rev-vdW-DF2 gives NH₃ on NH-precovered Ir(211) (9.1 NH/nm²) (1.09 nm² of surface per periodic cell) a d(N_ads–Ir_surf), shortest of 2.13 Å and a maximum N-H bond length within the adsorbate of 1.07 Å.